Within RPBE ΔSCF on r²SCAN+rVV10 geometries, a surface Ti atom (bonded to 8 Si, and to O of the adsorbate; level with the adsorbate-free surface's top heavy atom) beside intact adsorbed H2O2 on bare C54-TiSi2(001) (coverage 0.64 per nm²) (remark: its lab check passed, but had no case like this; the thin slab distorts; the surface is metastable, as it has a lower form; its calibration, in a metal, may not carry over; at best metastable, as a reacted form is lower) is found to have a core-level Ti 2p3/2 binding energy (from the Fermi level, calibrated to one measured line) of 453.96 eV.